Simulation summary

According to PBEsol, ZrNiZn3 intermetallic [P2_1/m] has a heat of formation of -0.27 eV per atom. According to LAK, SnGe2SiSe8 [P2] (remark: doubtful: it includes the strain energy of another functional's geometry) has a heat of formation of -0.35 eV per atom. According to rMS-RPBEl, Ca2Y4Ag3 intermetallic [Amm2] (remark: doubtful: it includes the strain energy of another functional's geometry) has a heat of formation of -0.14 eV per atom. According to rev-vdW-DF2, Re2VSe5Te [Cm] has a heat of formation of -0.35 eV per atom. According to r2SCAN+D3(BJ), AgAlSiTe2Se2 [C2] (remark: doubtful: it includes the strain energy of another functional's geometry) has a heat of formation of -0.43 eV per atom. According to SevenNet-0+D3(BJ) (machine-learned potential), Zn5S4Se [I-4] has a heat of formation of -0.83 eV per atom. According to HSE06, MgNi [P63/mmc] (remark: doubtful: it includes the strain energy of another functional's geometry) has a heat of formation of -0.10 eV per atom. At the rVV10 level, a sheet of AlAsSiS [P3m1] (1-layer slab) shows a heat of formation of -0.48 eV per atom.